Simulation summary

Formula, System, Method, Remark, gas-phase electronic contribution to ΔG‡ at 25 °C [kJ mol⁻¹], "Solvation part of ΔG_act (continuum model, T = 25 °C) [kJ mol⁻¹]", Zero-point energy contribution to the Gibbs free energy of activation at 25 °C [kJ mol⁻¹], Thermal contribution to the activation enthalpy (excluding zero-point energy) at 25 °C [kJ mol⁻¹], Entropy term (-TΔS) of the free energy barrier at 25 °C [kJ mol⁻¹]
the aqueous cleavage of the Si-O bond of Si(OSiH3)(OH)F-OSiH3 (a cluster model of SiO2) by OH⁻ with N(CH3)4⁺, "3 further explicit waters, etchant at 1 mol/L, its parts already together, associative path", ωB97M-V/SMD//B3LYP-D4, this method missed its lab check, 29.6, 17.6, 0.9, -8.0, 18.8
aqueous-phase hydrolysis of the Hf-O linkage by H3O⁺ in the Hf(OH)F2-OHf(OH)3 cluster representing HfO2, "microsolvated by 3 additional H2O, c(etchant) = 1 mol/L, bond hydrolysis", ωB97M-V/SMD//B3LYP-D4, "this method missed its lab check; the metal has fewer neighbors than in many solids, so may react far more easily than its film; the metal may hold too few waters; ωB97M-V's barriers on metals are below measured ones; forms with a further bridge, which can be much lower, were left out", 55.9, 14.2, -2.0, -2.4, 4.0